DFT results

interstitial-type H defect near the boundary of non-crystalline Y₂O₃ on non-crystalline SiO₂, depth of 3.9 Å in amorphous SiO₂ from interface 1, 1 O neighbor(s) in charge state +1, 1 Si neighbor(s) in charge state -1 by TASK (remark: one site in one model; its depth differs with its charge; the same calculation in HSE06 missed its lab check) -> transition level above valence band of amorphous Y2O3 (+1/-1) 2.64 eV